Calculated properties

* hexagonal InSrAsO [P6₃mc, #186]: r2SCAN shifted to the HSE06 gap calculated E_onset − Eg 0.03 eV, energy at which direct absorption first reaches 10 per micrometre 2.39 eV, direct contribution to the absorption coefficient at 589 nm 4.4 per μm, ideal PCE at 0.5 μm absorber thickness (direct transitions only) 27.0 %